DFT results

(101̄0) 4H-SiC surface, 10.7 Å slab, dangling bonds saturated with H by BLYP (remark: doubtful: it includes the strain energy of another functional's geometry) -> E_surf with the bulk solid and H₂ molecules as reference states -0.221 J/m2
TiAl2 in Cmmm, (010) surface, 18.2 Å film by PBEsol -> DOS near E_F (about ±0.2 eV) 0.470 states/eV per atom
In₆Te₃SeS₂, two-dimensional crystal by PBE (remark: doubtful) -> CBM depth below vacuum 4.31 eV
orthorhombic lithium copper oxide (Li₂CuO₂) in Immm, orthorhombic by PBE0 (remark: doubtful) -> calculated largest gap near E_F 3.694 eV